First-principles data

## Ag4Sn3Te8 [R-3m]
r²SCAN+rVV10 results
4d orbital population per Ag atom (occupied states): 9.8
occupied Ag 4d band centre relative to EF: -4.47 eV
5s orbital population per Sn atom (occupied states): 1.5
occupied Sn 5s band centre relative to EF: -7.69 eV
5p orbital population per Sn atom (occupied states): 2.2
5s orbital population per Te atom (occupied states): 1.8

## MgHf3Pd12 [P4/mmm]
r2SCAN meta-GGA results
CIELAB lightness L*: 82
CIELAB a*: -2
b* (CIELAB color): -3
C* (CIELAB color): 4

## Hg3ZrO2F6 [P-3m1]
r²SCAN+rVV10 results
Vzz(Zr): -0.025 ×10²¹ V/m²
magnitude of e²qQ/h at the Zr site: 0.108 MHz
highest pure quadrupole resonance frequency of zirconium: 0.032 MHz
Vzz(O): -11.4 ×10²¹ V/m²
oxygen electric field gradient (EFG) asymmetry parameter: 0.00
magnitude of e²qQ/h at the O site: 7.08 MHz

## La2MgIn [Pmmm]
r2SCAN meta-GGA results
wavelength of the dip in reflectivity: 740 nm
R_min at the reflectivity dip: 55 %

## La5AuSe4 [Immm]
r²SCAN+rVV10 results
PDOS(EF) of lanthanum 5d orbitals per eV per atom of La: 0.93
PDOS(EF) of lanthanum 4f orbitals per eV per atom of La: 0.14
PDOS(EF) of gold 5d orbitals per eV per atom of Au: 0.11
PDOS(EF) of selenium 4p orbitals per eV per atom of Se: 0.072

## Ca3NiAl3Si2 [P-62m]
r2SCAN meta-GGA results
PDOS(EF) of calcium 3d orbitals per eV per atom of Ca: 0.27
PDOS(EF) of nickel 3d orbitals per eV per atom of Ni: 0.24
PDOS(EF) of aluminum 3p orbitals per eV per atom of Al: 0.32
PDOS(EF) of silicon 3p orbitals per eV per atom of Si: 0.36

## CaIn(BO3)2 [R-3]
r2SCAN meta-GGA results
magnetisation μ0M: 0.10 T
Fermi-level spin polarization: -100 %

## RbZnCl3 [Cmc21]
r²SCAN+rVV10 shifted to the HSE06 gap results
long-wavelength index of refraction: 1.68
high-frequency dielectric constant ε∞: 2.81
n(589 nm): 1.70
long-wavelength birefringence: 0.033
optical birefringence at 589 nm: 0.036
Abbe number: 46

## PdGeSbO6 [C2/c]
r2SCAN meta-GGA results
K0: 175 GPa

## NpF5 [C2/c]
r²SCAN+rVV10 results
absolute local spin moment on Np including SOC: 1.59 μ_B
net spin magnetisation including spin-orbit coupling: 1.85 μB per formula unit

## BaRhAsO6 [P312]
r2SCAN meta-GGA results
computed min. direct gap: 0.63 eV

## Y2PdTe [Cmcm]
r²SCAN+rVV10 results
shear modulus: 31.9 GPa
Young's modulus E: 83.5 GPa
Poisson's ratio ν: 0.31
crystal density: 6.66 g/cm³
K: 73.1 GPa
universal anisotropy index A^U: 0.86

## Ta2O5 [Pbam]
r2SCAN meta-GGA results
11 component of the elastic stiffness tensor in Voigt notation: 48.0 GPa
12 component of the elastic stiffness tensor in Voigt notation: 45.0 GPa
13 component of the elastic stiffness tensor in Voigt notation: -38.8 GPa
22 component of the elastic stiffness tensor in Voigt notation: 61.0 GPa
23 component of the elastic stiffness tensor in Voigt notation: -31.5 GPa
33 component of the elastic stiffness tensor in Voigt notation: 157 GPa

## Rb2NaAsO4 [P21/m]
r2SCAN meta-GGA results
2p orbital population per O atom (occupied states): 5.1
O 2p-band center vs. VBM (occupied states): -1.47 eV

## La2CuS4 [P21/c]
HSE06 hybrid DFT results
computed min. direct gap: 2.51 eV
computed electronic band gap Eg with SOC included: 2.49 eV

## ScRuIrGa [Pmmm]
r2SCAN meta-GGA results
volume per atom: 14.8 Å³ per atom